Computed values

optB88-vdW run on MoNbS2Se2 (P3m1), neutral sulfur-site vacancy (next to 3 Mo), pure-element reservoirs, 24-atom supercell (remark: doubtful: it includes the strain energy of another functional's geometry) finished: E_f = 3.5 eV
PBEsol run on Al2Ga2SiO8 (C2/m), neutral aluminum-site vacancy, pure-element reservoirs, 26-atom supercell finished: E_f = 12.6 eV
PBEsol run on Zr4Hf2CN5 (P3m1), neutral nitrogen-site vacancy (site 5 of 5), pure-element reservoirs, 36-atom supercell (remark: doubtful) finished: E_f = 3.4 eV
MACE-MPA-0 (machine-learned potential) run on Al2NP (R3m), neutral P interstitial, 28-atom cell, from the pure elements finished: E_f = 1.5 eV
LDA run on Al2AsSb (R3m), neutral oxygen interstitial defect, pure-element reservoirs, 28-atom supercell (remark: doubtful: it includes the strain energy of another functional's geometry) finished: E_f = -2.4 eV
PET-OMat-S (machine-learned potential) run on NbZr3N4 (I4/mmm), neutral zirconium-site vacancy (site 2 of 3), pure-element reservoirs, 32-atom supercell finished: E_f = 2.9 eV
PBE run on TaWN2 (Pmm2), neutral Ta vacancy (site 1 of 2), 24-atom cell, from the pure elements finished: E_f = 0.5 eV
LDA run on BiInNi3 (P-6m2), neutral bismuth-site vacancy, pure-element reservoirs, 30-atom supercell (remark: doubtful: it includes the strain energy of another functional's geometry) finished: E_f = 1.3 eV
PET-OMat-S (machine-learned potential) run on GaInN2 (P3m1), neutral nitrogen-site vacancy (next to 1 Ga and 3 In), pure-element reservoirs, 36-atom supercell finished: E_f = 1.0 eV
RPBE run on AlInO3 (R32), neutral indium-site vacancy, pure-element reservoirs, 40-atom supercell (remark: doubtful: it includes the strain energy of another functional's geometry) finished: E_f = 6.3 eV
PBE run on CaCN2 (R-3m), neutral oxygen interstitial defect, pure-element reservoirs, 32-atom supercell finished: E_f = 0.6 eV
PBE run on Cd3Mg3S5Se (P3m1), neutral selenium antisite on the sulfur site (site 2 of 5), pure-element reservoirs, 36-atom supercell finished: E_f = 0.2 eV